DFT results

We ran r²SCAN on triclinic KCu2SnF8 (space group P-1) and found that its N(EF) including spin-orbit coupling is 0.35 per eV per atom.
We ran r²SCAN on orthorhombic ScFeRu (space group Imma) and found that its magnetic polarization J is 0.63 T and its degree of spin polarisation at the Fermi energy is -5 %.
We ran r²SCAN on monoclinic Hf2RhAu (space group C2/m) and found that its C44 is 62.6 GPa, its C55 is 64.0 GPa, its C66 is 47.4 GPa, its C15 is -0.1 GPa, its C25 is -23.5 GPa and its C35 is 6.4 GPa.
We ran r²SCAN on monoclinic Li2AuCd2 (space group C2/m) and found that its width of the hyperbolic region is 0.00 eV and its absorptive part ε2 of the interband dielectric function averaged from 800 to 2500 nm is 24.
We ran r²SCAN on cubic MnFe4Ru (space group F-43m) and found that its avg. Bader vol. (Mn) is 11.8 Å^3, its avg. Bader vol. (Fe) is 11.6 Å^3 and its avg. Bader vol. (Ru) is 18.0 Å^3.
When Ba2GaBi5 (space group I4mm) is calculated with r2SCAN+rVV10, the centre of gravity of the occupied Bi 6s states with respect to the Fermi energy is -10.82 eV, the 6p orbital population per Bi atom (occupied states) is 3.5 and the centre of gravity of the occupied Bi 6p states with respect to the Fermi energy is -2.44 eV.
We ran r²SCAN on Y4AgZnAl2 (space group R-3m) and found that its mean atoms-in-molecules (AIM) charge on Y is 1.47 e, its mean atoms-in-molecules (AIM) charge on Ag is -1.40 e, its mean atoms-in-molecules (AIM) charge on Zn is -1.20 e and its mean atoms-in-molecules (AIM) charge on Al is -1.64 e.
When Cu4Al (space group P213) is calculated with r²SCAN, the distance between the nearest copper and aluminum atoms is 2.36 Å and the Cu–Cu nearest-neighbor distance is 2.51 Å.
When tetragonal Sr2Pt3Zn4Ga (space group P-4m2) is calculated with r²SCAN, the DOS at the Fermi level is 0.41 per eV per atom.
We ran r2SCAN+rVV10 on Cs3Br2Cl (space group Immm) and found that its magnitude of CQ(Cl) is 0.860 MHz and its highest Cl NQR frequency is 0.468 MHz.
We ran r²SCAN on tetragonal FeCoPt6 (space group P4/mmm) and found that its mean atoms-in-molecules (AIM) charge on Fe is 1.05 e, its mean atoms-in-molecules (AIM) charge on Co is 0.78 e and its mean atoms-in-molecules (AIM) charge on Pt is -0.30 e.
When monoclinic Na2In2GeSe6 (space group Cc) is calculated with r2SCAN+rVV10, the C44 is 7.4 GPa, the C55 is 13.0 GPa, the C66 is 13.0 GPa, the C15 is -1.7 GPa, the C25 is -0.9 GPa and the C35 is -2.5 GPa.
When triclinic Cu7GaAl4 (space group P-1) is calculated with r²SCAN (remark: metallic, and in good metals electrons carry most of the heat), the B/G is 1.98, the longitudinal sound velocity is 5.83 km/s, the transverse acoustic velocity is 3.20 km/s, the mean sound speed is 3.57 km/s, the Debye temperature is 455 K and the minimum lattice thermal conductivity κ_min is 1.3 W/(m K).
When TiNbRu (space group Cmcm) is calculated with r²SCAN, the ε2^inter(0.5 eV) is 33, the ε2^inter(0.75 eV) is 36, the ε2^inter(1 eV) is 32, the ε2^inter(1.25 eV) is 36, the ε2^inter(1.5 eV) is 36 and the ε2^inter(2 eV) is 38.
When Ta3NbGe2C2 (space group P3m1) is calculated with r²SCAN, the product of resistivity and electron mean free path along the least favourable axis is 16.0 ×10⁻¹⁶ Ω m².
When orthorhombic K5OBrCl2 (space group Immm) is calculated with r2SCAN+SOC, the valence-band spin splitting is 0.00 meV, the coefficient α of the SOC-induced valence-band spin splitting is 0.00 eV Å, the conduction-band spin splitting is 0.00 meV and the CB spin-splitting coefficient α is 0.00 eV Å.